Formula & Space group & Case & Theory & Remark & Result & experimental value \\
\hline
cubic TiAl$_2$ & #225 & - & r²SCAN & - & N(E) within ~0.2 eV of E$_F$ 0.642 states/eV per atom; average v$_F$ 4.608 10⁵ m/s & - \\
monoclinic ordered Hf$_{0.5}$Zr$_{1.5}$CN & #8 & (100) plane strained biaxially by +1.5% & TPSS & - & N(E) within ~0.2 eV of E$_F$ 0.260 states/eV per atom & - \\
orthorhombic CuGe$_3$Te$_4$ & #65 & - & SCAN & - & N(E) within ~0.2 eV of E$_F$ 0.425 states/eV per atom & - \\
L10 NiFe & #123 & +5.4% shear, axes [110] and [001] & r²SCAN & - & N(E) within ~0.2 eV of E$_F$ 0.591 states/eV per atom; average v$_F$ 5.218 10⁵ m/s; spin polarization P close to the Fermi level -56.58 %; maximum spin magnetic moment on a single atom 2.905 μ_B; strain energy E$_s$ 11.61 meV atom⁻¹; τ 6.412 GPa & unstrained Fe0.5Ni0.5 (alloy, Fm-3m): ordered moment 2.6 μB (for Fe, neutron diffraction and magnetometry) \\
orthorhombic ordered InAs$_{0.25}$Sb$_{0.75}$ & #38 & lattice fixed to that of Ga$_4$AsSb$_3$ & PBE+D3(BJ) & doubtful & N(E) within ~0.2 eV of E$_F$ 0.022 states/eV per atom & - \\
orthorhombic TiNbGe$_4$ & #22 & at 5 GPa & GGA-PBE & - & N(E) within ~0.2 eV of E$_F$ 0.339 states/eV per atom & - \\
FeMn2Ni & P4/mmm & - & LAK & not the ground state & N(E) within ~0.2 eV of E$_F$ 0.610 states/eV per atom; average v$_F$ 3.617 10⁵ m/s; spin polarization P close to the Fermi level -36.64 %; maximum spin magnetic moment on a single atom 3.329 μ_B & - \\
TiMoRu2 & P4/mmm & +3% uniaxial strain along [001] & AM05 & - & N(E) within ~0.2 eV of E$_F$ 0.765 states/eV per atom; average v$_F$ 4.482 10⁵ m/s & - \\
La2RuAlO6 & P4/mmm & - & LDA & - & N(E) within ~0.2 eV of E$_F$ 0.377 states/eV per atom; maximum spin magnetic moment on a single atom 0.000 μ_B & - \\
orthorhombic Sn$_4$C$_3$Ge & #25 & - & rev-vdW-DF2 & - & N(E) within ~0.2 eV of E$_F$ 0.218 states/eV per atom & - \\
tetragonal Mg$_2$Pb$_3$As$_3$ & #99 & - & LDA & doubtful & N(E) within ~0.2 eV of E$_F$ 0.472 states/eV per atom & - \\
hexagonal NbSe$_2$ & #194 & - & GFN1-xTB (tight binding) & - & N(E) within ~0.2 eV of E$_F$ 1.451 states/eV per atom & - \\
tetragonal V$_2$NiGaN & #123 & lattice fixed to that of Mn$_2$NiGaN & r²SCAN & - & N(E) within ~0.2 eV of E$_F$ 0.423 states/eV per atom; maximum spin magnetic moment on a single atom 0.000 μ_B & - \\
orthorhombic Fe$_2$Pt$_3$CoNi$_2$ & #25 & - & GGA-PBE & - & N(E) within ~0.2 eV of E$_F$ 0.662 states/eV per atom; spin polarization P close to the Fermi level -41.13 %; maximum spin magnetic moment on a single atom 3.057 μ_B & - \\
orthorhombic TiZr$_2$S$_6$ & #71 & - & WC & - & N(E) within ~0.2 eV of E$_F$ 0.448 states/eV per atom; spin polarization P close to the Fermi level 54.99 %; maximum spin magnetic moment on a single atom 0.278 μ_B & - \\
InGaO2 & R3m & - & GGA-PBE & - & N(E) within ~0.2 eV of E$_F$ 0.116 states/eV per atom & - \\
hexagonal VN & #194 & lattice fixed to that of MoN & r2SCAN+rVV10 & - & N(E) within ~0.2 eV of E$_F$ 0.415 states/eV per atom & - \\
trigonal SnReS$_2$Se$_2$ & #156 & under biaxial strain of +1.5% in the (0001) plane, other dimensions fixed & rev-vdW-DF2 & - & N(E) within ~0.2 eV of E$_F$ 0.471 states/eV per atom; strain energy E$_s$ 5.329 meV atom⁻¹; avg. in-plane stress (+ = tension) 2.700 GPa & - \\
orthorhombic TiTa$_2$Si$_6$ & #21 & -2% [010] uniaxial strain & GGA-PBE & - & N(E) within ~0.2 eV of E$_F$ 0.237 states/eV per atom; strain energy E$_s$ 6.572 meV atom⁻¹; longitudinal stress in uniaxial tension (+) or compression (−) -7.343 GPa & - \\
Mg6AlSn & P-6m2 & +2.25% biaxial strain in the (11-20) plane & rev-vdW-DF2 & - & N(E) within ~0.2 eV of E$_F$ 0.391 states/eV per atom & - \\
CrB-type VB & - & (001) plane strained biaxially by -0.75% & GGA-PBE & - & N(E) within ~0.2 eV of E$_F$ 0.299 states/eV per atom; average v$_F$ 3.914 10⁵ m/s; strain energy E$_s$ 2.120 meV atom⁻¹; avg. in-plane stress (+ = tension) -5.045 GPa & - \\
rhombohedral Ti$_2$CN & #166 & +2.25% shear, axes [0001] and [11$\bar{2}$0] & optB88-vdW & - & N(E) within ~0.2 eV of E$_F$ 0.341 states/eV per atom; average v$_F$ 5.784 10⁵ m/s & - \\
cubic TaC & - & - & GGA-PBE & - & N(E) within ~0.2 eV of E$_F$ 0.313 states/eV per atom; average v$_F$ 9.644 10⁵ m/s & - \\
monoclinic PtPd$_2$NiSi$_4$ & #6 & - & r²SCAN & - & N(E) within ~0.2 eV of E$_F$ 0.244 states/eV per atom & - \\